Calculated properties

Formula  System  Theory  Si-O Wiberg bond order (bond to the leaving group)  q_IAO(central Si) [e]  IAO partial charge of the leaving oxygen atom [e]
the third transition state in the aqueous cleavage of the Si-O bond of Si(OH)F2-OH by HF with H3O⁺  3 further explicit waters, etchant at 1 mol/L, its parts already together, associative path; at this point: Si-O breaks  ωB97M-V/SMD//B3LYP-D4  0.17  2.08  -0.74
third transition state in the aqueous cleavage of the Si-O bond of SiH(OH)2-OSiH3 (a cluster model of hydrogen silsesquioxane) by H3PO4  3 further explicit waters, etchant at 1 mol/L, associative path; at this point: Si-O breaks  ωB97M-V/SMD//B3LYP-D4  0.18  1.65  -0.88